At the r2SCAN + T-matrix and Boltzmann transport level, Ta_Si in beta-Si3N4 (P6_3/m) (defects of charge +1 at 1×10²⁰ cm⁻³, no scattering by free electrons or holes, mean over crystal directions) (remark: this method missed its lab check on dopants that give free carriers; the defect's scattering is probably a little low; this method makes the pure crystal's conductivity far too high) shows an added thermal resistivity at 300 K of 12 m K/kW.